Computed values

We ran r²SCAN on the (100) surface of delta′-Ti2N (I41/amd) (remark: on (100), next to Ti) and found that its EFS(H₂O dissociation, adjacent fragments, r²SCAN) is -3.21 eV.
When Sr₃Rh₂Sn₇ (151) (Cmmm) is calculated with r²SCAN (remark: on (151), O next to Sn and Sr, H to Rh and Sr), the EFS(H₂O dissociation, adjacent fragments, r²SCAN) is -0.80 eV.
We ran r²SCAN on Ti₃WC₄ (01-18) (R-3m) (remark: on (01−18), O next to Ti, H to C) and found that its EFS(H₂O dissociation, adjacent fragments, r²SCAN) is -0.78 eV.
We ran r²SCAN on Zr₅As₂Te₄ (20-1) (C2/m) (remark: on (20−1), next to Zr) and found that its EFS(H₂O dissociation, adjacent fragments, r²SCAN) is -0.55 eV.